Calculated properties

Be2SeTe (I-42d) by GFN1-xTB (tight binding) -> bulk elastic modulus 85 GPa
InAsSnS (R3m) by PET-OMat-S (machine-learned potential) -> bulk elastic modulus 29 GPa
Cr2Ru5Ir (I4/mmm) by PET-OMat-S (machine-learned potential) (remark: not the ground state) -> bulk elastic modulus 259 GPa
Ca2AlSi (Amm2) by PET-MAD-S 1.6 (machine-learned potential) -> bulk elastic modulus 45 GPa
AlB5N6 (R3) by DFT-r2SCAN -> bulk elastic modulus 341 GPa
Y2BiSbO8 (Cmmm) by PET-OMAD-S (machine-learned potential) -> bulk elastic modulus 147 GPa
Li2SnI6 (R-3) by DFT (LDA) -> bulk elastic modulus 21 GPa
ScAlTa2O8 (P2/m) by MACE-MPA-0 (machine-learned potential) -> bulk elastic modulus 201 GPa
LuGe2TaO8 (I-4) by PET-MAD-S 1.6 (machine-learned potential) -> bulk elastic modulus 213 GPa
SrCa5Te6 (C2/m) by PET-OMat-S (machine-learned potential) -> bulk elastic modulus 35 GPa
Al2PtPd (P4/mmm) by DFT-PBEsol -> bulk elastic modulus 186 GPa
ScWV4 (F-43m) by PET-OMAD-S (machine-learned potential) -> bulk elastic modulus 165 GPa